intermetallic Nb₂Be₃Al (P6₃/mmc, #194), (101̄2) slab; r2SCAN; surface energy 2.65 J/m²
Ag2In2Se3S (C2), neutral Ag vacancy; r2SCAN+rVV10; vacancy-induced change in total magnetic moment 0.00 μ_B
Cu2MgSiSe4 (Pmn21); r2SCAN+rVV10, for its lowest face; surface energy 0.34 J/m²; ionisation energy (IE) for this crystal face 5.14 eV
Ge₂SiSe₆ (C2/c, #15), Co incorporated on the Si sublattice; r2SCAN+rVV10, against HSE06's band edges; donor energy level below the bottom of the conduction band 1.81 eV; acceptor level above the VBM 0.72 eV; distance of the deepest charge transition level from the closer band edge 0.72 eV
cubic BaTiO3 (Pm-3m); r2SCAN; D_calc 6.08 g/cm^3; signed distance to the hull of all other phases (positive above) 9 meV per atom; cohesive energy Ec 6.43 eV/atom; vs expt.: density 6.02 g/cm³ (cubic)
LaNi2AsO6 (P1); r2SCAN+U+rVV10; largest atom-resolved magnetic moment 1.66 μ_B; Js 0.00 T; FM stabilisation energy against the most favourable competing order -14 meV per magnetic atom
ScAsSe (P4/nmm, #129); r2SCAN; calculated Eg 0.00 eV
intermetallic Ag₄Cd₃Al (P4/mmm, #123); r2SCAN; average formation energy E_f for a vacancy set 0.19 eV
As2Se3 (R-3m); r2SCAN+D4; D_calc 5.53 g/cm^3; signed distance to the hull of all other phases (positive above) 43 meV per atom; vs expt.: As2Se3 (amorphous): density 4.55 g/cm³
Rb₃(SH)S (P2₁/c, #14), (011) slab; r2SCAN+rVV10; surface energy 0.21 J/m²
ZrIrSb (zirconium iridium antimonide) (F4̄3m, #216); r2SCAN; lowest formation energy of an AB + BA antisite defect pair 4.34 eV
defect chalcopyrite HgGa2Se4 (I-4); HSE06; calculated Eg 1.86 eV; vs expt.: band gap 1.95 eV (defect chalcopyrite, 298 K)
BiScTe3 (R3m); r2SCAN+D4; layer exfoliation energy 19.2 meV/Å^2
intermetallic Ta₂W₄Mo (R3̄m, #166); r2SCAN; heat of formation -0.13 eV/atom
LiB₆C (Amm2, #38); r2SCAN+rVV10; bulk modulus B 204 GPa
intermetallic TbMo₂Al₄ (I4/mmm, #139), (321) slab; r2SCAN; surface energy 1.93 J/m²